{"compound": "a-SiO2 (4.1 OH/nm²)", "system": "reaction O-H* + Ti(NMe2)4 → O-Ti(NMe2)3* + HNMe2 (Ti(NMe2)4 = tetrakis(dimethylamido)titanium) at a full inhibitor layer of acetic acid (bound by AcOH + OH* → C2H3O2* + H2O; 3.4 per nm²), less one molecule per cell,, 1.45 nm² cell", "method": "HSE06-D3(BJ)//r2SCAN+rVV10", "remark": "not checked against measurements; one patch of a glass that a learned potential made; the slab has a lower form", "energy of the adsorbed products relative to the separated reactants [eV]": -1.57}
{"compound": "reaction TiCpCl3* + Al(CH3)3* → Al(CH3)3Cl* + TiCpCl2* on Al-terminated γ-TiAl(110)", "method": "r2SCAN+rVV10//rev-vdW-DF2", "remark": "this method puts whole depositions too far uphill; the energy of spin polarization is rev-vdW-DF2's; the slab's lower magnetic state isn't used", "reaction energy at infinite separation of the adsorbed species [eV]": -0.60}
{"compound": "bare tungsten(110)", "system": "reaction [C4H7O]* + Hf(NEtMe)4 → NEtMe* + [C4H7O]Hf(NEtMe)3* (Hf(NEtMe)4 = tetrakis(ethylmethylamido)hafnium) at a full inhibitor layer of butanal (bound by butanal → C4H7O* + ½ H2; 4.0 per nm²), less one molecule per cell,, 1.48 nm² cell", "method": "r2SCAN+rVV10", "remark": "not checked against measurements", "energy of the adsorbed products relative to the separated reactants [eV]": -0.24}
{"compound": "elementary step CF3C(O)2CHC(CF3)O* + * → CHC(CF3)O* + CF3C(O)O* on Ru(0001)", "method": "optB88-vdW//rev-vdW-DF2", "remark": "not checked against measurements", "reaction energy at infinite separation of the adsorbed species [eV]": -0.66}
{"compound": "the reaction BH2Cl* → BH2* + Cl* on Mo(321)", "method": "optB88-vdW//rev-vdW-DF2", "remark": "not checked against measurements", "reaction energy at infinite separation of the adsorbed species [eV]": -1.52}
{"compound": "CHCOH* dissociation to CCOH* + H* at the (211) surface of iridium", "method": "rev-vdW-DF2", "remark": "not checked against measurements", "reaction energy at infinite separation of the adsorbed species [eV]": -0.20}
{"compound": "decomposition of surface-bound COOH to surface-bound CO and OH on silicon-terminated CoSi2(111)", "method": "RPBE//rev-vdW-DF2", "remark": "not checked against measurements", "reaction energy at infinite separation of the adsorbed species [eV]": -0.90}
{"compound": "amorphous Si3N4 with 4.3 NH2 and 4.3 NH per nm²", "system": "reaction N-H* + SiMe3(NHSiMe3) → N-SiMe3* + SiMe3(NH2) (SiMe3(NHSiMe3) = hexamethyldisilazane), 1.16 nm² cell", "method": "ωB97M-V//r2SCAN+rVV10", "remark": "not checked against measurements; its edge-sharing tetrahedra may be unusually reactive; one patch of a glass that a learned potential made; the slab has a lower form", "energy of the adsorbed products relative to the separated reactants [eV]": -1.09, "reaction energy including product desorption, relative to the separated reactants [eV]": -0.25, "product desorption energy [eV]": 0.84}
{"compound": "a-TiO2 (4.1 OH/nm²)", "system": "reaction O-H* + MoF6 → O-MoF5* + HF (with that O pulled off the surface in the product's settled form), 1.46 nm² cell", "method": "ωB97M-V//r2SCAN+rVV10", "remark": "not checked against measurements; one patch of a glass that a learned potential made", "energy of the adsorbed products relative to the separated reactants [eV]": -0.47, "reaction energy including product desorption, relative to the separated reactants [eV]": -0.05, "overall reaction energy, separated reactants to separated products (annealed surface) [eV]": -1.07, "product desorption energy [eV]": 0.42}
{"compound": "dissociation of adsorbed CCCC into 2 adsorbed C2 on the Si-terminated Mo3Si(110) surface", "method": "optB88-vdW//rev-vdW-DF2", "remark": "not checked against measurements", "reaction energy at infinite separation of the adsorbed species [eV]": -0.18}
{"compound": "clean Si(001) 2×1", "system": "reaction SiHCl(g) → SiHCl* (addition to dangling bonds; the Si atom bridges the two sites) at neighbouring atoms of two dimers in one row (bare Ge and bare Ge), 2.36 nm² cell", "method": "RPBE//r2SCAN+rVV10", "remark": "not checked against measurements; a state with two lone dangling bonds may have a lower, spin-polarized form", "reaction energy relative to the separated reactants [eV]": -1.82}
{"compound": "H12Si108 model of a-Si:H with 10% H", "system": "reaction Si-Si + H2 → Si-H + H-Si of one molecule with one Si-Si bond, at one 2.37 Å bond picked for a low transition state, with the attacked Si bonded to 4 Si, and the leaving Si to 4 Si at angles of 84°, 121° and 131° to the bond", "method": "rev-vdW-DF2 on r2SCAN+rVV10 geometries", "remark": "the same calculation in r2SCAN+rVV10 missed its lab check on reaction energies; a learned potential made the glass; some cells of the glass have a lower form", "energy change on reaction, starting from the free gas and the gas-free glass (negative when favoured) [eV]": 0.34}
{"compound": "loss of one H from AlH2(N(CH3)2)* to form AlH(N(CH3)2)* and H* on Al-terminated Al3Ti(110)", "method": "rev-vdW-DF2", "remark": "this method puts whole depositions too far uphill", "reaction energy at infinite separation of the adsorbed species [eV]": 0.04}
{"compound": "Al(CH3)2ClF_ads → Al(CH3)2Cl_ads + F_ads on aluminum-terminated RuAl(100)", "method": "rev-vdW-DF2", "remark": "this method puts whole depositions too far uphill", "reaction energy at infinite separation of the adsorbed species [eV]": 0.22}
{"compound": "formation of CF3C(O)CC(CF3)O* and H* from an adsorbed hfac ligand on the Rh(211) facet", "system": "hfac: hexafluoroacetylacetonate", "method": "rev-vdW-DF2", "remark": "not checked against measurements", "reaction energy at infinite separation of the adsorbed species [eV]": 0.32}
{"compound": "Cu(111): cyclo[CH2CH2CH2CH2CH2CH2CHCH]* → cyclo[CH2CH2CH2CHCH2CH2CHCH]* + H*", "method": "r2SCAN+rVV10//rev-vdW-DF2", "remark": "not checked against measurements", "reaction energy at infinite separation of the adsorbed species [eV]": 1.02}
{"compound": "the reaction SiHCl2* → SiHCl* + Cl* on Co/Si-terminated CoSi(100)", "method": "r2SCAN+rVV10//rev-vdW-DF2", "remark": "not checked against measurements; the slab's lower magnetic state isn't used", "reaction energy at infinite separation of the adsorbed species [eV]": 0.16}
{"compound": "a-Al2O3 (7.2 OH/nm²)", "system": "reaction MoCl5 → MoCl4* + Cl* at a full inhibitor layer of CF3C2H4SH (bound by CF3C2H4SH + OH* → C3H4SF3* + H2O; 2.7 per nm²), 1.11 nm² cell", "method": "HSE06-D3(BJ)//r2SCAN+rVV10", "remark": "not checked against measurements; a product has no bond to the surface, and might desorb; a surface atom is drawn up, over an unknown barrier; one patch of a glass that a learned potential made; other bonds change too; the slab has a lower form", "energy of the adsorbed products relative to the separated reactants [eV]": -2.05}